Formula & Symmetry & System & Method & Remark & Result \\
\hline
amorphous In-Zn oxide (In:Zn = 1:2) & - & O atom (bonded to 1 In and 3 Zn; 2.53 Å from the defect) at interstitial H (charge -1; as H on metal; nearest metals Zn at 1.7 Å, Zn at 1.7 Å, Zn at 1.8 Å, Zn at 2.8 Å and In at 3.2 Å) & HSE06 on r2SCAN geometries & such values missed their lab check; a learned potential made the glass; it may ionize in a larger cell; usually not the lowest form at this charge & ¹⁷O QCC (C_Q) 2.65 MHz \\
a free-standing (001) film of 6 cation layers cut from tetragonal (P42/nmc) HfO2 & - & indexed on a 3.6 × 3.6 × 5.2 Å cell, with 1 H2O taken up on each face per 25 Å² cell & r2SCAN+rVV10 & not checked against measurements; the film left that phase as it relaxed, and what it became depends on the search; rough & triplet–singlet energy difference (positive when the singlet is lower) 5.2 eV \\
OH-terminated α-cristobalite SiO$_{2}$(101), 4.9 single SiOH/nm² & - & reaction O-Mo(NMe2)3* + H2O → O-Mo(NMe2)2(OH)* + HNMe2 (co-reactant's ligand exchange; following O-H* + Mo(NMe2)4 → O-Mo(NMe2)3* + HNMe2; the grafted Mo is bonded to one O of the surface), periodic surface cell, 1.63 nm² & transition-state theory on ωB97M-V//r2SCAN+rVV10 & r2SCAN+rVV10 missed its lab check on barriers; a lower path may exist; the products lie above the transition state & base-10 logarithm of the rate constant (s⁻¹) at 400 °C, with the adsorbed state as the initial state 10.3 \\
S at the Σ9 (221)[1-10] symmetric tilt grain boundary in bcc Mo & - & 1.12 solute atoms per nm² & RPBE & the same calculation in r2SCAN missed its lab check & strongest-binding-site segregation energy, relative to the most stable site in bulk Mo (negative if bound) -2.38 eV \\
clean (100)-oriented TiN surface & - & C atom (bonded to 3 H and N; one of 10 alike) of intact adsorbed Ta(NMe2)5, at a coverage of 0.86/nm² & PBEsol ΔSCF on r2SCAN+rVV10 geometries & its lab check passed, but had no case like this; the hole is probably overscreened in this small cell & C 1s BE (vs. E$_{F}$, one-point calibration to experiment) 286.00 eV \\
gas-phase dissociation Sn(NEtMe)2⁻ → Sn(NEtMe) + NEtMe⁻ & - & - & ωB97M-V//ωB97X-D3(BJ) & not checked against measurements & dissociation energy D_0 2.43 eV \\
sapphire (Al$_{2}$O$_{3}$) & - & substitutional Ta impurity at the Al site (Ta$_\text{Al}$) & DD-RSH-CAM & - & shortest Ta–O bond length, q = -1 2.11 Å; distance of the Ta atom from the lattice site, charge -1 0.03 Å; shortest Ta–O bond length, q = -2 2.11 Å; distance of the Ta atom from the lattice site, charge -2 0.17 Å; shortest Ta–O bond length, q = -4 2.13 Å; distance of the Ta atom from the lattice site, charge -4 0.41 Å \\
gas-phase protolysis Ni(acac)2 + CH3OH → Ni(CH3O)(acac) + Hacac & - & Hacac: acetylacetone (enol), acac: acetylacetonate & r2SCAN-D4//ωB97X-D3(BJ) & the same calculation in ωB97M-V missed its lab check on transition metals' reaction enthalpies; a ground state's spin is unsure & heat of reaction ΔH at 298 K 94.6 kJ mol⁻¹ \\
gas-phase dissociative ionization e⁻ + IrCp(N2) → IrCp + N2⁺ + 2 e⁻ & - & - & PBE0-D3(BJ)//ωB97X-D3(BJ) & not checked against measurements & thermochemical threshold at 0 K 17.41 eV \\
Mo + Hg system (two neutral atoms in free space) & - & lowest potential curve found, separated-atom asymptote set to zero & scalar-relativistic LDA & not checked against measurements & interatomic potential energy U(r) at r = 0.4 Å 7666.5 eV; interatomic potential energy U(r) at r = 0.45 Å 5344.5 eV; interatomic potential energy U(r) at r = 0.5 Å 3809.4 eV; interatomic potential energy U(r) at r = 0.6 Å 2087.6 eV; interatomic potential energy U(r) at r = 0.7 Å 1215.0 eV; interatomic potential energy U(r) at r = 0.8 Å 720.0 eV \\
LiAu$_{3}$Sn$_{4}$ & P6$_{3}$mc & r2SCAN-optimized geometry & HSE06 + Boltzmann transport with a constant relaxation time & the same calculation in r2SCAN missed its lab check on Hall coefficients for a constant mean free path; so anisotropic that a polycrystal's value can lie far from the mean & weak-field ordinary Hall coefficient at 295 K with the magnetic field along the a axis 2.76 ×10⁻¹⁰ m³/C; low-field ordinary Hall coefficient R$_{H}$ at 295 K for B ∥ c 5.70 ×10⁻¹⁰ m³/C; direction-averaged ordinary low-field Hall coefficient R$_{H}$ at 295 K (negative for electrons) 3.74 ×10⁻¹⁰ m³/C \\
Ir & Fm-3m & free-standing 1.23 nm diameter [100] nanowire, 32 atoms per repeat & PBEsol + non-self-consistent spin-orbit coupling on rescaled r2SCAN geometries & - & density of states at the Fermi level 1.39 states/(eV atom) \\
amorphous InGaZnO4 of low density (5.24 g/cm³) & - & O atom (bonded to 1 In and 2 Ga at 1.83 to 2.12 Å), defect-free, quenched sample 5 & r2SCAN with semicore states & such values missed their lab check; a learned potential made the glass & ¹⁷O QCC (C_Q) 5.29 MHz \\
surface reaction N$_{2}$H$_{4}$(ads) → 2 NH$_{2}$(ads) on Rh(111) with CH$_{2}$CHCH$_{2}$ preadsorbed at a coverage of 2.0 nm⁻² & - & cell cross-section 1.01 nm^2 & harmonic transition-state theory on r2SCAN+rVV10//rev-vdW-DF2 & the same calculation in rev-vdW-DF2 missed its lab check on clean surfaces' barriers; the slab's lower magnetic state isn't used & log10(k$_{1}$/s⁻¹), forward step, T = 200 °C 8.8; log10(k$_{1}$/s⁻¹), forward step, T = 300 °C 9.4; log10(k$_{1}$/s⁻¹), forward step, T = 400 °C 9.8; log10 of the reverse rate constant in s⁻¹ at 300 °C, per site at unit coverages -4.7 \\
Ru & P6$_{3}$/mmc & freestanding 2.99-nm-thick (0001)-oriented thin film, 14 monolayers, 300 K, transport along [1$\bar{1}$00] & r2SCAN & not checked against measurements & ballistic Landauer conductance per width 56.8 G₀/nm; ballistic Landauer conductance per cross-sectional area G/A 1.47 ×10¹⁵ S/m²; per-area ballistic conductance ratio (G/A)/(G/A)_bulk 1.05; bulk-normalized conductivity (CRTA, same τ as bulk) 0.922 \\
gaseous IrO & - & name: iridium monoxide & CCSD(T)//ωB97X-D3(BJ) & not checked against measurements; includes a large, rough spin-orbit shift & first VDE of the corresponding monoanion 2.19 eV \\
c-Si & - & Ru at a substitutional site (Ru$_\text{Si}$), neutral charge state, defect density 1×10²⁰ cm⁻³ & PBEsol (partly with r2SCAN force constants) + T-matrix and Boltzmann transport & the same calculation in r2SCAN missed its lab check; from a small supercell, whose images affect the defect strongly & defect contribution to the mean phonon scattering rate at 1 THz 0.32 ns⁻¹; defect contribution to the mean phonon scattering rate at 1.5 THz 2.6 ns⁻¹; defect contribution to the mean phonon scattering rate at 2 THz 26 ns⁻¹; defect contribution to the mean phonon scattering rate at 3 THz 82 ns⁻¹; defect contribution to the mean phonon scattering rate at 4 THz 81 ns⁻¹; defect contribution to the mean phonon scattering rate at 6 THz 80 ns⁻¹ \\
Hf$_{0.5}$Zr$_{0.5}$O$_{2}$ in the polar orthorhombic Pca2_1 structure with Al replacing 6.25% of the cations and O vacancies on 1.56% (compensating) and 1.56% (uncompensated) of the O sites & - & fully relaxed (zero stress), one Hf$_{15}$Zr$_{15}$Al$_{2}$O$_{62}$ SQS realization, single ferroelectric domain, Voigt axes 1 ∥ long lattice vector and 3 ∥ P counted from fluorite & LDA & not checked against measurements & elastic constant C$_{11}$ 369 GPa; elastic constant C$_{22}$ 394 GPa; elastic constant C$_{33}$ 389 GPa; elastic constant C$_{23}$ 139 GPa; elastic constant C$_{13}$ 124 GPa; elastic constant C$_{12}$ 156 GPa \\
SiCl4 adsorbed on fluorinated monoclinic ZrO2(-111), with 18.0 F per nm² & - & coverage 0.75 per nm², intact & r2SCAN+rVV10 & not checked against measurements; the surface is metastable, as it has a lower form & binding energy to the surface (negative if bound) -0.46 eV \\
one Sr atom on a free-standing pristine MoSe$_{2}$ monolayer with the trigonal prismatic 1H structure & - & adsorbed state, relaxed & r2SCAN+rVV10 & - & q$_{Bader}$(Sr) 1.11 e; minimum Sr–Se distance 3.03 Å \\
fluorinated β-Ga$_{2}$O$_{3}$(010) with 11.6×10¹⁴ F/cm² & - & ligand transfer F* + Al(C2H5)3 → C2H5* + AlF(C2H5)2, which hands C2H5 to a top Ga atom (originally bonded to 3 F and 2 O), 1.37 nm^2 surface supercell & ωB97M-V//r2SCAN+rVV10 & not checked against measurements; the surface is metastable, as it has a lower form & net reaction energy including product desorption, relative to the separated reactants -1.20 eV; reaction energy from the separated reactants to the adsorbed products, before desorption -3.08 eV; product desorption energy 1.88 eV \\
cleavage of the SiH(OH)-Si backbond by OH⁻ in water on an edge of the H-capped Si10 cage model of Si(100) & - & 3 additional explicit waters, etchant concentration 1 mol/L, direct mechanism with no adduct formation, alternative to the lowest-energy path located & ωB97M-V/SMD//B3LYP-D4 & this method missed its lab check & Gibbs free energy of activation ΔG‡ at 25 °C for the greatest climb from the reactants or any previously reached minimum 63.8 kJ mol⁻¹ \\
N_O in amorphous In-Ga-Zn-O (In:Ga:Zn = 10:1:1) & - & O site with d(O–Ga) = 1.83 Å, d(O–Zn) = 1.94 Å, d(O–In) = 2.13 Å in the defect-free cell & HSE06 (relaxed in HSE06) & a learned potential made the glass; not checked against measurements, and a related check on crystals missed; the RPA puts such levels lower in energy; one site in one model; may include the glass's own relaxation; the glass itself moved as HSE06 relaxed it & transition level (+1/-1) below E$_{c}$ 0.27 eV \\
gas-phase reaction NbBr5 + H2O → NbBr4(OH) + HBr & - & - & PBE0-D3(BJ) & not checked against measurements & heat of reaction at 298 K (ΔH, negative if exothermic) 10.2 kJ mol⁻¹; reaction entropy at 298 K and 1 bar 13 J/(mol K) \\